| formula | symmetry | system | method | remark | result |
|---|---|---|---|---|---|
| Hf1 O4 Sn1 | Pmmm | neutral Hf vacancy (site 2 of 2), 24-atom cell | optB86b-vdW | - | net spin moment of the cell 4 μB; largest spin moment on one atom 0.709 μB |
| ordered In0.125Ga0.25Al0.625P | Pm | neutral P vacancy (site 6 of 8), 32-atom cell | WC | doubtful: the moment doesn't fit the electron count, so bands are partly filled on this k-mesh | net spin moment of the cell 0.778 μB; largest spin moment on one atom 0.154 μB |
| Co3 Fe1 | I4/mmm | neutral O interstitial, 32-atom cell | LDA | doubtful | net spin moment of the cell 50.85 μB |
| β-Al2TiO5 | Cmcm | Mo substituting for Ti, 1 in 6 | MS0 | - | net spin moment of the cell 1.999 μB; largest spin moment on one atom 1.606 μB |